Simulation summary

formula & symmetry & system & method & remark & result & lab value \\
\hline
Y8Pt8O27 & Pmm2 & - & DFT-r2SCAN & - & mean atomic volume 12.2 Å³/atom & - \\
CsCl-type LiPb & - & - & DFT-r2SCAN & - & bulk modulus B0 35 GPa & - \\
LaGa2 & P6/mmm & - & DFT-r2SCAN & - & e-ph-limited resistivity at 300 K, minimised over current direction 44.20 μΩ cm; resistivity anisotropy ρ_max/ρ_min 2.09; r2SCAN electron-phonon resistivity at 77 K in the Ziman approximation 11.32 μΩ cm; temperature coefficient of resistivity (TCR) due to electron-phonon scattering at 300 K, calculated with r2SCAN 0.344 % per K; Drude relaxation time at 300 K (r2SCAN) 6.2 fs; plasma energy ħω_p (r2SCAN) 3.84 eV & - \\
KBiO2 & C2/c & - & r2SCAN+rVV10 & - & bulk modulus B0 38 GPa & - \\
YTa3S6 & P6_322 & (0001) surface plane & r2SCAN+rVV10 & may be polar & specific surface energy 1.48 J m⁻² & - \\
Ga4Al & R-3 & - & DFT-r2SCAN & - & heat of formation 0.13 eV atom⁻¹ & - \\
epsilon-molybdic oxide & - & - & rev-vdW-DF2 & - & computed energy band gap 1.80 eV & MoO3 (α): band gap = 3.0 eV (approximate, reported values vary from 2.7 to 3.2 eV) \\
HgCdBe2Te4 & I-42m & - & DFT-r2SCAN & - & heat of formation -0.37 eV atom⁻¹ & - \\
WRu3 & P63/mmc & - & DFT-r2SCAN & - & heat of formation -0.05 eV atom⁻¹ & - \\
Ir4Sb9As3 & R3 & - & r2SCAN+rVV10 & - & heat of formation -0.38 eV atom⁻¹ & - \\
LuBi3O6 & R3 & wavelength: 193 & DFT-HSE06 & - & 193 nm refractive index calculated with the HSE06 hybrid functional 2.63; Δn at 193 nm (HSE06 bands) 0.271 & - \\
Y3CS & C2/m & - & DFT-PBEsol & - & shear elastic modulus 54 GPa; E 133 GPa & - \\
copper chromium diselenide & R3m & - & r2SCAN+rVV10 & - & density ρ 6.03 g/cm³; decomposition energy (negative if stable) 42 meV atom⁻¹; cohesive energy 3.90 eV atom⁻¹ & - \\
AgTcO4 & I41/amd & - & r2SCAN+rVV10 & - & computed energy band gap 2.03 eV & - \\
NaAlTe2 & I-42d & (110) surface plane & r2SCAN+rVV10 & - & specific surface energy 0.42 J m⁻² & - \\
Al5Nb3O12 & P6_3/m & - & DFT-r2SCAN & - & bulk modulus B0 200 GPa & - \\
scheelite-type lutetium vanadate & - & - & phonons at Γ and the response to a field (r2SCAN) & - & static relative permittivity supplied to AMSET 15.9; effective polar-optical-phonon (POP) energy 59 meV & - \\
LuAlTeO6 & P312 & - & DFT-HSE06 & - & computed energy band gap 5.34 eV & - \\
Hf2IrAl3 & R-3m & - & DFT-r2SCAN & - & mean atomic volume 16.6 Å³/atom & - \\
Ra2U3O11 & Cm & - & r2SCAN+U & - & density ρ 7.89 g/cm³; decomposition energy (negative if stable) 35 meV atom⁻¹ & - \\
ScHf5C6 & P4/mmm & - & isotropic Eliashberg theory in r2SCAN & - & superconducting critical temperature Tc (isotropic Migdal–Eliashberg, r2SCAN) 0.0 K & - \\
Hf2Nb9Tc & Pmm2 & spin-orbit: if heavy & Eliashberg theory (on r2SCAN's linear response, with PBEsol's spin-orbit correction) & - & isotropic Migdal–Eliashberg critical temperature 14.6 K; anisotropic Eliashberg Tc with the r2SCAN functional (incl. SOC correction, if any) 15.0 K; λep 1.36; ω_log (r2SCAN, with any SOC correction) 12.7 meV; γ (r2SCAN, with SOC correction if any) 84.33 mJ/(mol K²); clean-limit London penetration depth (r2SCAN, with any spin-orbit correction) 59 nm & - \\
famatinite Cu3SbS4 & I-42m & (110) surface & DFT-r2SCAN & - & specific surface energy 0.34 J m⁻² & - \\
Na3PtIn & P-6m2 & - & DFT-r2SCAN & - & ωp,mid/ωp,max (principal values) 1; flat-surface solar absorptance 28 %; visible light transmission (VLT) at 10 nm film thickness 60 %; plasmonic FOM (−Re ε/Im ε) at 633 nm 1.96; R(633 nm) 76 %; 633 nm reflectivity contrast between light polarizations 14 points & - \\
Bi3Mn4InO14 & R32 & - & r2SCAN+U & - & mean atomic volume 11.6 Å³/atom & - \\
Zr3Pt3Sb4 & I-43d & - & perturbation theory (r2SCAN) & - & ε∞ (AMSET input) 26.2 & - \\
Ba11InSb3As6 & Iba2 & temperature: 300 & Boltzmann equation in PET-MAD, on a structure that the potential relaxed and DFT didn't & - & wave-like tunneling fraction of κL at 300 K from the Boltzmann transport equation with a machine learning potential 69.55 %; relative contribution of four-phonon processes to the scattering of heat-carrying modes at 300 K, from the Boltzmann transport equation with a machine-learned potential 14.7 %; MFP below which phonons contribute 50% of κ_lat at 300 K (ML potential, BTE) 5.7 nm; κ_lat (a axis, 300 K, MLIP-BTE) 0.30 W/mK; MLIP-BTE κl ∥ b at 300 K 0.27 W/mK; lattice thermal conductivity along the c axis at 300 K (BTE, MLIP) 0.31 W/mK & - \\
Ac2AgIn & Fm-3m & - & r2SCAN+rVV10 & - & magnetization M 0.00 Bohr magnetons per atom & - \\
Ba2Au2Sn15 & C2/m & - & DFT-r2SCAN & - & heat of formation -0.21 eV atom⁻¹ & - \\
MgBiSb2 & R-3m & - & r2SCAN+rVV10 & - & shear elastic modulus 15 GPa; E 42 GPa & - \\
Ba7PbBe4Ti7O26 & Cm & - & DFT-r2SCAN & - & mean atomic volume 12.3 Å³/atom & - \\
MgP8Te & P2_1/m & - & r2SCAN+rVV10 with independent particles and HSE06's gap & - & spread of the absorption onset energy E_onset between polarisations 1.41 eV; ε∞ (IPA) 9.20; theoretical maximum solar cell efficiency for a film 500 nm thick 26.7 %; α(589 nm) 4.86 per μm & - \\